Computed values

Task: estimate the LAK on r2SCAN geometries result for an O atom (bonded to 2 In and 1 Zn at 1.98 to 2.10 Å) in a-InGaZnO (In:Ga:Zn = 1:2:1) (pristine, quenched model 5) (remark: such values missed their lab check; a learned potential made the glass).
Answer: quadrupole coupling C_Q of ¹⁷O 5.18 MHz

Task: estimate the LAK on r2SCAN geometries result for an O atom (bonded to 2 In and 1 Ga at 1.83 to 2.22 Å) in amorphous In-Ga-Zn oxide (In:Ga:Zn = 3:2:1) (defect-free, quenched sample 3) (remark: such values missed their lab check; a learned potential made the glass).
Answer: quadrupole coupling C_Q of ¹⁷O 3.90 MHz

Task: estimate the HSE06 on r2SCAN geometries result for an O atom (bonded to 1 In and 2 Zn; 2.79 Å from the defect) at interstitial H (charge +1; as a hydroxyl; nearest metals Ga at 2.3 Å, Zn at 2.4 Å, Zn at 2.5 Å, Zn at 2.5 Å and Ga at 2.9 Å) in low-density a-InGaZnO<sub>4</sub> model with ρ = 5.53 g·cm⁻³ (remark: such values missed their lab check; a learned potential made the glass).
Answer: quadrupole coupling C_Q of ¹⁷O 3.59 MHz

Q: What does HSE06 on r2SCAN geometries give for an O atom (bonded to 1 In and 2 Ga; 3.94 Å from the defect) at an O vacancy (charge 0; the missing O was bonded to 2 In, 1 Ga and 1 Zn; nearest metals Zn at 1.4 Å, In at 1.8 Å, In at 2.3 Å, Ga at 2.7 Å and Ga at 3.8 Å) in a-InGaZnO (In:Ga:Zn = 2:3:1) (remark: such values missed their lab check; a learned potential made the glass)?
A: The quadrupole coupling C_Q of ¹⁷O is 5.56 MHz.

Task: estimate the HSE06 on r2SCAN geometries result for an O atom (bonded to 3 Ga; 3.73 Å from the defect) at interstitial H (charge -1; as a hydroxyl; nearest metals Zn at 2.3 Å, Ga at 2.3 Å, Ga at 2.4 Å, Ga at 2.7 Å and Ga at 3.0 Å) in amorphous Ga-Zn-O with Ga:Zn = 5:1 (remark: such values missed their lab check; a learned potential made the glass; metals trap two of the electrons; includes a lasting rearrangement of the glass).
Answer: quadrupole coupling C_Q of ¹⁷O 5.51 MHz

Task: estimate the HSE06 on r2SCAN geometries result for an O atom (bonded to 2 Ga and 1 Zn; 2.33 Å from the defect) at an O vacancy (charge +2; the missing O was bonded to 3 Ga; nearest metals Ga at 1.7 Å, Ga at 1.9 Å, Ga at 2.5 Å, Ga at 3.3 Å and Zn at 3.3 Å) in amorphous Ga-Zn oxide (Ga:Zn = 2:1) (remark: such values missed their lab check; a learned potential made the glass; includes a lasting rearrangement of the glass).
Answer: quadrupole coupling C_Q of ¹⁷O -4.40 MHz

Q: What does LAK on r2SCAN geometries give for an O atom (bonded to 3 In at 2.01 to 2.22 Å) in amorphous In-Ga-O with In:Ga = 1:1 (pristine, quenched model 7) (remark: such values missed their lab check; a learned potential made the glass)?
A: The quadrupole coupling C_Q of ¹⁷O is 3.79 MHz.

Task: estimate the r²SCAN result for an O atom (bonded to 1 In and 4 Zn; 1.98 Å from the defect) at interstitial H (charge +1; as a hydroxyl; nearest metals Zn at 2.4 Å, Zn at 2.5 Å, Zn at 2.5 Å, In at 2.6 Å and Zn at 2.6 Å) in amorphous In-Zn-O with In:Zn = 1:2 (remark: such values missed their lab check; a learned potential made the glass; the sign means little, as η is near 1).
Answer: quadrupole coupling C_Q of ¹⁷O 1.28 MHz and field-gradient asymmetry η 0.99